First-principles data

NiIrSbO6 [P4_2nm, No. 102], for T = 600 K by r2SCAN+U → median MFP of heat-carrying phonons 52 nm, median heat-carrier speed 3.4 km s⁻¹, median τ of heat-carrying phonons 12 ps
Zn2SnSiP4 [I-4, No. 82], for T = 600 K by DFT-r2SCAN → median MFP of heat-carrying phonons 210 nm, median heat-carrier speed 3.2 km s⁻¹, median τ of heat-carrying phonons 73 ps
Ba3Co2RuO9 [Cm], at 300 K by r2SCAN+U → median MFP of heat-carrying phonons 26 nm, median heat-carrier speed 2.7 km s⁻¹, median τ of heat-carrying phonons 10 ps
stannite-type Cu2ZnSiSe4, for T = 600 K by DFT-r2SCAN → median MFP of heat-carrying phonons 75 nm, median heat-carrier speed 2.4 km s⁻¹, median τ of heat-carrying phonons 22 ps
ErTaO4 [P2/c], at 300 K by DFT-r2SCAN → median MFP of heat-carrying phonons 24 nm, median heat-carrier speed 2.7 km s⁻¹, median τ of heat-carrying phonons 8.7 ps
MgZnSi2As4 [I-4, No. 82], for T = 600 K by DFT-r2SCAN → median MFP of heat-carrying phonons 100 nm, median heat-carrier speed 2.8 km s⁻¹, median τ of heat-carrying phonons 33 ps
CaMoSbO6 [C2/c], at 300 K by r2SCAN+U → median MFP of heat-carrying phonons 18 nm, median heat-carrier speed 2.9 km s⁻¹, median τ of heat-carrying phonons 5.8 ps
AgRhSnS4 [Imma, No. 74], for T = 300 K by DFT-r2SCAN → median MFP of heat-carrying phonons 69 nm, median heat-carrier speed 2.3 km s⁻¹, median τ of heat-carrying phonons 26 ps
LaPO4 [Cmcm, No. 63], for T = 600 K by DFT-r2SCAN → median MFP of heat-carrying phonons 12 nm, median heat-carrier speed 3.2 km s⁻¹, median τ of heat-carrying phonons 3.2 ps
Ca4Se3S [P2/c], at 600 K by r2SCAN+rVV10 → median MFP of heat-carrying phonons 27 nm, median heat-carrier speed 2.7 km s⁻¹, median τ of heat-carrying phonons 10 ps
cubic BAs, for T = 600 K by DFT-r2SCAN → median MFP of heat-carrying phonons 370 nm, median heat-carrier speed 3.7 km s⁻¹, median τ of heat-carrying phonons 81 ps
manganochromite (MnCr2O4), for T = 600 K by r2SCAN+U → median MFP of heat-carrying phonons 64 nm, median heat-carrier speed 3.8 km s⁻¹, median τ of heat-carrying phonons 12 ps
ZnInGaS4 [I-4, No. 82], for T = 300 K by DFT-r2SCAN → median MFP of heat-carrying phonons 140 nm, median heat-carrier speed 2.5 km s⁻¹, median τ of heat-carrying phonons 56 ps
KBa3NbO6 [R-3c], at 300 K by DFT-r2SCAN → median MFP of heat-carrying phonons 32 nm, median heat-carrier speed 2.3 km s⁻¹, median τ of heat-carrying phonons 13 ps
CoMnO3 [R-3], at 600 K by r2SCAN+U → median MFP of heat-carrying phonons 26 nm, median heat-carrier speed 3.9 km s⁻¹, median τ of heat-carrying phonons 5.9 ps
MgAl2Te4 [I-4, No. 82], for T = 300 K by r2SCAN+rVV10 → median MFP of heat-carrying phonons 73 nm, median heat-carrier speed 1.7 km s⁻¹, median τ of heat-carrying phonons 37 ps